Computed values

Task: estimate the r²SCAN+rVV10 result for ordered Mg0.5Cd0.5Se (P3m1).
Answer: bulk modulus K 52 GPa

Q: What does r²SCAN+U give for ZrTiF6 (R-3m)?
A: The shortest Zr–F distance is 2.02 angstrom and the shortest Ti–F distance is 2.11 angstrom.

Q: What does DFT-HSE06 give for RuZnO4 (P2/c)?
A: The computed band gap E_g is 1.17 eV.

Task: estimate the DFT-r2SCAN result for Ba2MgAu3Ga4 (P-4m2).
Answer: DOS at the Fermi level (SOC included) 0.56 per eV per atom

Task: estimate the DFT-r2SCAN result for Rh2Cs3O6 (R-3).
Answer: spontaneous magnetization 0.16 T and P(E_F) -98 %

Task: estimate the DFT-r2SCAN result for Co6MgAsP3 (P-6m2).
Answer: shortest Co–P distance 2.17 angstrom, shortest Co–As distance 2.33 angstrom and shortest Mg–P distance 2.71 angstrom

Q: What does DFT-r2SCAN give for Ag2RhBa4 (C2/m)?
A: The V/N is 38.8 A^3/atom.

Task: estimate the DFT-r2SCAN result for CuPd4Sb (C2/m).
Answer: V_zz(Cu) 3.80 ×10²¹ V/m², (V_xx − V_yy)/V_zz at the Cu site 0.77, abs(C_Q) for Cu 20.2 MHz, frequency of the uppermost Cu NQR line 11.1 MHz, V_zz(Sb) 5.03 ×10²¹ V/m² and (V_xx − V_yy)/V_zz at the Sb site 0.13

Q: What does DFT-r2SCAN give for AlFeMnSi (Pmmm)?
A: The 3d-projected electron count per Mn site in the occupied bands is 5.9, the manganese 3d band centre (filled states only, Fermi level at zero) is -2.79 eV, the 3d-projected electron count per Fe site in the occupied bands is 6.9, the iron 3d band centre (filled states only, Fermi level at zero) is -2.85 eV, the 3p-projected electron count per Al site in the occupied bands is 2.4 and the aluminum 3p band centre (filled states only, Fermi level at zero) is -5.12 eV.

Task: estimate the r²SCAN+rVV10 result for ZrY3Sb4 (P2/c).
Answer: V/N 28.1 A^3/atom

Q: What does DFT-r2SCAN give for Al3Ti12Ge (Pmmm)?
A: The magnetic moment is 0.04 Bohr magnetons per atom.

Q: What does DFT-r2SCAN give for tetragonal perovskite monostrontium ruthenate (I4/mcm)?
A: The average ruthenium spin moment with its induced spin polarisation included is 2 Bohr magnetons.

Task: estimate the DFT-r2SCAN result for GaPd2Ca (P6_3/mmc).
Answer: intraband plasma frequency 6.09 eV, v_F,rms 8.50 ×10⁵ m/s, ρ_0 × λ 11.6 ×10⁻¹⁶ Ω m², minimum plasma frequency 4.79 eV, largest intraband plasma frequency 6.64 eV and ρ_0λ along the best axis 9.92 ×10⁻¹⁶ Ω m²

Task: estimate the DFT-r2SCAN result for Al2CuFe2 (R-3m).
Answer: L* 79, CIE 1976 a* coordinate -4, color parameter b* 6 and chroma in the CIE L*a*b* colour space 7

Task: estimate the r²SCAN+rVV10 result for CsAlP2TeS6 (C2).
Answer: avg. Bader vol. (Cs) 38.9 Å³, avg. Bader vol. (Al) 4.8 Å³, avg. Bader vol. (P) 12.3 Å³, avg. Bader vol. (Te) 33.6 Å³ and avg. Bader vol. (S) 31.7 Å³

Task: estimate the DFT-r2SCAN result for InCu4Mn (P6_3mc).
Answer: mean atoms-in-molecules (AIM) charge on Mn 0.75 e, mean atoms-in-molecules (AIM) charge on Cu -0.26 e and mean atoms-in-molecules (AIM) charge on In 0.29 e